Simulation summary

Calculations on monoclinic Cu₂InGaO₄ (space group C2/m, No. 12) (uniaxial [001] strain of +1%) with DFT (r2SCAN) (remark: doubtful) yield a hole conductivity effective mass (directional harmonic mean) of 2.646 m_e.